We ran DFT (r2SCAN) on an O atom (bonded to 1 In, 1 Ga and 1 Zn at 1.84 to 2.07 Å) in low-density amorphous InGaZnO4 (5.53 g/cm³) (non-defective cell, melt-quench realization 2) (remark: such values missed their lab check; a learned potential made the glass) and found that its ¹⁷O C_Q is 4.23 MHz and its quadrupolar asymmetry parameter ηQ is 0.43.